Ag4Zn [#87] by DFT-r2SCAN → modulus of elasticity in shear 24.0 GPa, modulus of elasticity 67.0 GPa, transverse contraction ratio 0.39, density ρ 9.91 g cm⁻³, bulk modulus 105 GPa, universal anisotropy index A^U 3.0
BaRuZn3 [#74] by DFT-r2SCAN → N_5d(EF) of Ba in states/(eV·Ba atom) 0.48, N_4d(EF) of Ru in states/(eV·Ru atom) 0.40, N_3d(EF) of Zn in states/(eV·Zn atom) 0.010
ZnIn8Bi2 [#71] by DFT-r2SCAN → interband ε2 at 3 eV 8.6, interband ε2 at 5 eV 2.1
NbMnNi2 [P4/mmm] by DFT-r2SCAN → Nb 4d electron count per atom (filled states) 4.5, band center ε_4d − EF of occupied Nb states -3.11 eV, Mn 3d electron count per atom (filled states) 5.8, band center ε_3d − EF of occupied Mn states -2.56 eV, Ni 3d electron count per atom (filled states) 8.8, band center ε_3d − EF of occupied Ni states -2.37 eV
Ba2Pd4InAs3 [#115] by DFT-r2SCAN → interband ε2 at 0.5 eV 76, interband ε2 at 0.75 eV 40, interband ε2 at 1 eV 19, interband ε2 at 1.25 eV 18, interband ε2 at 1.5 eV 18, interband ε2 at 2 eV 9.5
AgCuNi2F8 [#65] by DFT-HSE06 → calculated lowest direct bandgap 0.95 eV
half-Heusler ErPtBi by DFT-r2SCAN → solar absorptance αs (opaque) 54 %, VLT (10 nm film) 21 %, mean imaginary dielectric constant ε₂ due to interband transitions at wavelengths of 800 to 2500 nm 11
AgGe2SbTe4 [#42], 121Sb Mössbauer spectrum by r²SCAN+rVV10 → isomer shift at Sb nuclei (InSb standard) -4.83 mm/s, quadrupole coupling eQV_zz at the Sb site 2.25 mm/s, Vzz(Sb) -5.14 ×10²¹ V/m², η of the EFG at Sb 0.75
HfZr6Ti [#38] by DFT-r2SCAN → DOS at EF with SOC 0.78 per eV per atom, cohesive energy with SOC 5.49 eV atom⁻¹
Cu2HgO [#141] by DFT-r2SCAN → distance between the nearest copper and oxygen atoms 1.83 Å, distance between the nearest copper and mercury atoms 3.18 Å
Ta2Be3Al [#194] by DFT-r2SCAN → optical reflectivity R at 450 nm 53 %, optical reflectivity R at 550 nm 51 %, optical reflectivity R at 633 nm 53 %, optical reflectivity R at 650 nm 53 %
SrAg8Ga4 [#139] by DFT-r2SCAN → absorption cross section per particle volume (C_abs/V) for a small sphere immersed in water, 400 to 700 nm 15 μm²/μm³, absorption cross section per particle volume (C_abs/V) for a small sphere immersed in water, 700 to 1350 nm 3.4 μm²/μm³
CaY4Te5 [#87] by r²SCAN+rVV10 → heat of formation -1.61 eV atom⁻¹
MnGeTeO6 [#163] by r²SCAN+U → volume per atom 11.3 Å3/atom
CaMgPt2Al2 [#164] by DFT-r2SCAN → heat of formation -0.94 eV atom⁻¹
LaNi2Zn10 [Fmmm] by DFT-r2SCAN → Zn 3d electron count per atom (filled states) 10, band center ε_3d − EF of occupied Zn states -7.52 eV